BiLu₃O₆ (Ia3̄) by HSE06 -> computed Eg^dir 3.46 eV, computed energy gap including spin-orbit interaction 3.15 eV
Ba₃S₈V₂ (C2/c) by r2SCAN -> net magnetization 0.00 μB/atom
CuMgO₁₀Se₃Te (P1) by r2SCAN+U+rVV10 -> computed band gap 2.13 eV
N₂Ru (Pnnm), (101) facet by r2SCAN -> r2SCAN energy change on adsorption of H₂ without dissociation -0.45 eV